Computed values

## ZnInGaO4 (space group R3m), interstitial Pt
r2SCAN meta-GGA results
distance from the Pt atom to its nearest neighbour, O (charge 0): 1.98 Å